Calculated properties

With r2SCAN + T-matrix and Boltzmann transport, we obtain for interstitial N in beta-Ga2O3 (C2/m) (neutral, 1 unpaired electron, 1e20 defects/cm³, 300 K, relaxation-time approximation) (remark: this method missed its lab check; leaves out scattering by the defect's spin or reorientation) a phonon frequency (below which 50% of the heat is carried) of 2.1 THz and a phonon mean free path (below which 50% of the heat is carried) of 87 nm.